## scandium nickel aluminum oxide ScNiAlO4 in #74, neutral nickel vacancy, periodic cell with 28 atoms
PBEsol results
remark: not the ground state
total magnetization of the cell: 4 μB
largest local spin magnetic moment μ_spin: 1.471 μB

## Ca4AsBiO in #107, oxygen-site hydrogen, 1 in every 5 substituted
optPBE-vdW results
total magnetization of the cell: 0.989 μB
largest local spin magnetic moment μ_spin: 0.060 μB

## lithium ruthenium oxide Li3RuO4 in #13, oxygen-site chlorine (next to 5 Li and 1 Ru), 1 in every 16 substituted
LDA results
total magnetization of the cell: 1.001 μB
largest local spin magnetic moment μ_spin: 1.620 μB

## calcium tungstate (CaWO4) in #88, calcium-site zirconium, 25% Zr-doped
LDA results
remark: doubtful: the moment doesn't fit the electron count, so bands are partly filled on this k-mesh
total magnetization of the cell: 1.021 μB
largest local spin magnetic moment μ_spin: 0.262 μB